{"compound": "amorphous phase of InGaZnO4 (3 K/ps quench)", "system": "O atom (bonded to 2 In, 1 Ga and 1 Zn; 3.86 Å from the defect) (the lower in shift of 2 such) at interstitial H (charge +1; as a hydroxyl; nearest metals Ga at 2.3 Å, Ga at 2.4 Å, In at 2.6 Å, Ga at 3.0 Å and Ga at 3.0 Å)", "method": "r2SCAN meta-GGA", "remark": "not checked against measurements; a learned potential made the glass; without the cell's charged background, about 0.2 eV higher per unit of positive charge; with the core hole its sign may differ", "initial-state ΔBE(O 1s) vs. the O mean in the defect-free film [eV]": 0.25, "initial-state O 1s core-level binding energy shift relative to the same atom in the defect-free structure [eV]": 0.07}
{"compound": "dehydrated amorphous SiO2 surface exposing strained silicon atoms and bearing 1.4 free OH groups per square nanometer", "system": "C atom (in C5H7O2; bonded to 3 H and C; C-C 1.49 Å) of reacted acetylacetone (enol) (split into C5H7O2 (on Si) and H (on O)), coverage 0.69 per nm²", "method": "HSE06 ΔSCF on r2SCAN+rVV10 geometries", "remark": "not checked against measurements; one small patch, and a learned potential made the glass; the surface is metastable, as it has a lower form; other products may be lower", "C 1s core-level shift (CLS) referenced to the C atom bonded to 3 H and one C, 1.50 Å from the adjacent heavy atom, in an isolated acetylacetone molecule [eV]": 0.22}
{"compound": "amorphous Ga-Zn mixed oxide with a molar Ga-to-Zn ratio of 1:1", "system": "H atom (neighbours Zn at 1.78 Å (which has 3 O), Zn at 1.80 Å (3 O); nearest O at 2.45 and 2.48 Å; H at 1.52 Å) at an O vacancy holding two H (charge +1; as two H on metals; the missing O was bonded to 2 Ga and 1 Zn; nearest metals Ga at 2.0 Å, Zn at 2.0 Å, Ga at 2.4 Å, Zn at 3.1 Å and Ga at 3.2 Å)", "method": "HSE06 on r2SCAN geometries", "remark": "a learned potential made the glass; the structure isn't a minimum in HSE06; this form is never the stable one in HSE06", "isotropic ¹H HFCC [MHz]": 472, "¹H hyperfine interaction along the principal axis of weakest coupling [MHz]": 464, "middle eigenvalue of the ¹H hyperfine matrix (ordered by magnitude) [MHz]": 466, "largest-magnitude eigenvalue of the ¹H hyperfine matrix [MHz]": 484}
{"compound": "the reaction Ir(C2H4)2(acac)(g) + AlH3(N(CH3)3)(g) → Ir(s) + AlH2(acac)(g) + N(CH3)3(g) + 2 C2H4(g) + 1/2 H2(g)", "system": "acac: acetylacetonate", "method": "RPBE//rev-vdW-DF2", "remark": "this method missed its lab check, putting depositions too far uphill", "reaction energy without zero-point or thermal corrections [eV]": -1.85, "ΔG at 200 °C with each gas at 1 bar [eV]": -3.84, "ΔG at 300 °C with each gas at 1 bar [eV]": -4.21, "ΔG at 400 °C with each gas at 1 bar [eV]": -4.59}
{"compound": "amorphous In-Zn mixed oxide with a molar In-to-Zn ratio of 1:3", "system": "Zn atom (bonded to 4 O; 3.29 Å from the defect) at an O vacancy (charge +2; the missing O was bonded to 4 In; nearest metals In at 2.2 Å, In at 2.5 Å, In at 2.6 Å, In at 2.6 Å and Zn at 2.9 Å)", "method": "LAK on r2SCAN geometries", "remark": "such values missed their lab check; a learned potential made the glass", "⁶⁷Zn NQCC (C_Q) [MHz]": -10.3}
{"compound": "ZrO2, tetragonal, S.G. P42/nmc, cation sites 3.12% La and 3.12% Ta", "system": "stress-free, one quasi-random Zr30LaTaO64 cell", "method": "r2SCAN+rVV10", "remark": "this method missed its lab check", "direction-averaged clamped-strain static permittivity": 56.6, "smallest principal static relative permittivity, strain-clamped": 19.6, "intermediate principal clamped static permittivity ε^S": 66.9, "highest principal component of the static clamped-strain permittivity": 83.1}
{"compound": "GaN (P63mc) with Te on 2.08% of the N sites (9.2×10²⁰ cm⁻³)", "system": "periodic array of neutral dopants, at the undoped r2SCAN lattice, no spin-orbit coupling", "method": "LAK on r2SCAN geometries", "remark": "not checked against measurements", "free-electron count per dopant": 1}
{"compound": "Si2N2O", "space_group": "Cmc21", "system": "H in an interstitial position neighboring an O-on-N antisite, charge 0, atom: O with 2 Si at 1.63 Å, part of the defect", "method": "r2SCAN meta-GGA", "QTAIM atomic charge of O in the ground state [e]": -1.62, "change in O Bader charge relative to the perfect crystal [e]": 0.02}
{"compound": "slab of Si(100)-(2×1) with each dimer atom capped by one Cl and 0.8 caps per nm² subsequently exchanged for F", "system": "recoil ejection of F from the surface, kick along the outward normal to the F atom, which has 1 F-Si bond to the surface and lies 0.44 Å below the highest atom, 1.18 nm² cell at 0 K, one trajectory after a recoil of 6.88 eV", "method": "r2SCAN molecular dynamics", "magnetic moment from the spin density inside the F's atomic spheres at a simulation time of 6.75 fs [μB]": 0.00, "magnetic moment from the spin density inside the F's atomic spheres at a simulation time of 14.91 fs [μB]": 0.00, "magnetic moment from the spin density inside the F's atomic spheres at a simulation time of 25.34 fs [μB]": 0.00, "magnetic moment from the spin density inside the F's atomic spheres at a simulation time of 36.36 fs [μB]": 0.47, "magnetic moment from the spin density inside the F's atomic spheres at a simulation time of 52.53 fs [μB]": 0.55}
{"compound": "pristine RuAl (110) facet", "system": "O atom (bonded to C; one of 3 alike) of intact adsorbed Mo(CO)6, coverage 1.00 per nm²", "method": "RPBE ΔSCF on r2SCAN+rVV10 geometries", "remark": "not checked against measurements; at best metastable, as a reacted form is lower; a charge-transfer final state, so the main line may lie higher", "chemical shift ΔEb of the O 1s photoelectron line against C-bonded O in Mo hexacarbonyl vapour, on adding the substrate's work function before adsorption [eV]": -2.52}
{"compound": "reaction SiH2N(C(CH3)(NCH(CH3)2))(CH(CH3)2)* → iPr-amd* + SiH2* on Ni/Si-terminated NiSi(010) (axes b < a < c)", "system": "iPr-amd: N,N'-diisopropylacetamidinate", "method": "RPBE//rev-vdW-DF2", "remark": "not checked against measurements", "reaction energy with each species adsorbed separately [eV]": -0.55}
{"compound": "Ia-3 In2O3 containing 1.9×10²¹ Mo atoms/cm³ in place of 6.25% of the In atoms", "system": "periodic array of neutral dopants, site beside 6 O, at the undoped r2SCAN lattice, site symmetry -3, no spin-orbit coupling", "method": "r2SCAN meta-GGA", "remark": "not checked against measurements; another form is close in energy, and other methods may prefer it; dopant states pin the Fermi level, so the carrier count is an estimate", "VBM shift upon doping, with host-core alignment [eV]": -0.066, "valence-band-edge spectral weight after doping [%]": 85, "Mo character at the top of the valence band [%]": 0.5, "Ev(minority spin) − Ev(majority spin) [eV]": 0.029, "change in CBM energy due to doping, with the host atom cores as reference [eV]": 0.133, "band-unfolding weight of the CBM state [%]": 88}
{"compound": "surface reaction SiH3SiH_ads → SiH3_ads + SiH_ads at the Co/Si-terminated (100) surface of CoSi", "method": "optB88-vdW//rev-vdW-DF2", "remark": "not checked against measurements", "reaction energy with each species adsorbed separately [eV]": 0.30}
{"compound": "tetragonal P4mm KNbO3(001) slab between two TiN(001) contacts held at the same potential", "system": "17 cation planes thick, ending in NbO2, rock-salt TiN strained to fit the film, abrupt single-domain model", "method": "PBEsol on r2SCAN+rVV10 geometries", "remark": "not checked against measurements; the electrode is strained by up to 6.0%; sensitive to the k-mesh; carriers spilled into the film in r2SCAN+rVV10, so barriers and fields reflect a pinned band edge, not the interface", "E⊥ in the film (normal to the film plane, negative if opposing P) [MV/cm]": -0.1}
{"compound": "polar Pca2₁ phase of ZrO2 with 6.25 cat.% In and compensating vacancies on 1.56% of O sites", "system": "stress-free, one quasi-random Zr30In2O63 cell", "method": "r2SCAN+rVV10", "remark": "not checked against measurements", "a lattice parameter [Å]": 5.269, "unit-cell edge b [Å]": 5.069, "c-axis length [Å]": 5.100}
{"compound": "gas-phase HfO(OH) fragmenting into Hf(OH) and atomic oxygen", "method": "ωB97M-V//ωB97X-D3(BJ)", "remark": "not checked against measurements", "bond dissociation energy D_0 [eV]": 7.16}
{"compound": "a free-standing (110) film of 8 cation layers cut from polar orthorhombic (Pca21) ZrO2", "system": "polar axis c, with 1 HF taken up on each face per 37 Å² cell", "method": "HSE06 on r2SCAN+rVV10 geometries", "remark": "not checked against measurements; sensitive to the arrangement of H", "unsigned vacuum potential jump ΔV_vac between opposite faces [eV]": 0.01, "change in ionization potential relative to the bare film (from the bulk VBM, averaged over both surfaces) [eV]": 1.51}
{"compound": "the reaction Mo(N(CH3)2)4* + H* → Mo(N(CH3)2)3* + HN(CH3)2* on Mo(110) precovered with 11.4 H per nm²", "system": "1.75 nm² cell", "method": "rev-vdW-DF2", "remark": "this method missed its lab check on clean surfaces' barriers; the clean surface's cell may differ in width", "ΔETS relative to the clean surface (gas-phase reference for both) [eV]": 1.08}
{"compound": "gaseous SiHEt2", "system": "name: diethylhydridosilicon", "method": "PBE0-D3(BJ)//ωB97X-D3(BJ)", "remark": "this method's mean absolute error is over its lab check's limit", "AEA [eV]": 0.91}
{"compound": "Al(CH3)Cl2 on W(110)", "method": "RPBE//rev-vdW-DF2", "remark": "the same calculation in rev-vdW-DF2 missed its lab check; some starts fell apart, so it may be short-lived", "adsorption energy E_ads (negative = bound) [eV]": -1.34, "formation energy relative to Al(s), CH4(g), HCl(g) and H2(g) [eV]": -2.76}
{"compound": "the aqueous cleavage of the Si-N bond of Si(NH2)3-NHSiH3 (a cluster model of silicon nitride) by water (helped by H3PO4)", "system": "3 further explicit waters, etchant at 1 mol/L, a second alternative to the lowest path found, associative path", "method": "ωB97M-V/SMD//B3LYP-D4", "remark": "this method missed its lab check; ωB97M-V's Si-N barriers are far below those from measured etch rates", "ΔG‡ at 25 °C (maximum rise in G from the reactants or any prior minimum) [kJ mol⁻¹]": 82.5}
{"compound": "first transition state in the aqueous cleavage of the Si-N bond of Si(NH2)F2-NH2 (a cluster model of silicon nitride) by water", "system": "3 further explicit waters, in pure water, associative path; at this point: Si-O forms", "method": "B3LYP-D4/C-PCM", "Si(central)–N(leaving) bond length [Å]": 1.695, "imaginary frequency magnitude [cm⁻¹]": 42, "silicon–oxygen separation along the forming bond [Å]": 3.097, "angle between the forming bond and the leaving-group bond [°]": 70}
{"compound": "amorphous In-Ga-Zn-O (In:Ga:Zn = 4:1:1)", "system": "O atom (bonded to 2 Ga and 1 Zn; 2.64 Å from the defect) at an O vacancy holding one H (charge +1; as H on metal; the missing O was bonded to 2 In and 2 Ga; nearest metals Ga at 1.8 Å, Ga at 2.0 Å, In at 2.3 Å, In at 2.4 Å and Ga at 3.4 Å)", "method": "LAK on r2SCAN geometries", "remark": "such values missed their lab check; a learned potential made the glass", "¹⁷O quadrupole coupling constant (C_Q) [MHz]": 3.81}
{"compound": "Al vacancy on Al-terminated D513 Cu2Al3(0001)", "system": "top atoms shifted to the lowest form found in the cut's own cell", "method": "RPBE", "remark": "the same calculation in r2SCAN missed its lab check on pure metals' adatoms; this form of the face wouldn't be stable in equilibrium", "barrier height for migration [eV]": 0.63, "E_f + Em, stoichiometric, 300 °C [eV]": 1.40}